- perovskite-structured CaTiO3, (001) film at +2% biaxial strain, space group Pmn21, pseudocubic axes a ≤ b: LDA (remark: the same calculation in r2SCAN+rVV10 missed its lab check; the cell is polar, so this may be a frozen ferroelectric's response; r2SCAN+rVV10 missed a lab check of how strain shifts anatase's soft mode) ω_soft (E ∥ a) 123 cm-1, soft phonon frequency for polarization along b 123 cm-1, frequency of the soft mode polarized along c 156 cm-1, soft-mode fraction of the ionic dielectric constant along a 0.17, fractional soft-mode contribution to ε_ion along b 0.17, soft-mode fraction of the ionic dielectric tensor component ε_ion,cc 0.34
- scandium-doped TiO2 anatase with interstitial hydrogen (2 Sc in place of Ti and 2 H_int in 8 formula units), lowest-energy arrangement identified, zero stress, space group P-1, ideal anatase cell setting with a ≤ b: LDA (remark: the same calculation in r2SCAN+rVV10 missed its lab check) ω_soft (E ∥ a) 165 cm-1, soft phonon frequency for polarization along b 259 cm-1, frequency of the soft mode polarized along c 372 cm-1, soft-mode fraction of the ionic dielectric constant along a 0.16, fractional soft-mode contribution to ε_ion along b 0.34, soft-mode fraction of the ionic dielectric tensor component ε_ion,cc 0.19
- a (001) superlattice of anatase TiO2 and SnO2, 2 and 2 cation planes in turn, stress-free, space group Pmma, the ideal anatase cell's axes a ≤ b: LDA (remark: the same calculation in r2SCAN+rVV10 missed its lab check) ω_soft (E ∥ a) 127 cm-1, soft phonon frequency for polarization along b 41 cm-1, frequency of the soft mode polarized along c 406 cm-1, soft-mode fraction of the ionic dielectric constant along a 0.58, fractional soft-mode contribution to ε_ion along b 0.41, soft-mode fraction of the ionic dielectric tensor component ε_ion,cc 0.85
- perovskite-structured SrTiO3, (110) film at -2% biaxial strain, space group Imm2, pseudocubic axes a ≤ b: PBEsol (remark: the same calculation in r2SCAN+rVV10 missed its lab check; functionals disagree on whether it's polar; the cell is polar, so this may be a frozen ferroelectric's response; r2SCAN+rVV10 missed a lab check of how strain shifts anatase's soft mode; omits the quantum motion that keeps real SrTiO3 non-polar) ω_soft (E ∥ a) 52 cm-1, soft phonon frequency for polarization along b 52 cm-1, frequency of the soft mode polarized along c 133 cm-1, soft-mode fraction of the ionic dielectric constant along a 0.37, fractional soft-mode contribution to ε_ion along b 0.35, soft-mode fraction of the ionic dielectric tensor component ε_ion,cc 0.85